Q: What does PBE+U give for trigonal VCoLiF6 in P321?
A: The volume per atom is 11 Å³ per atom.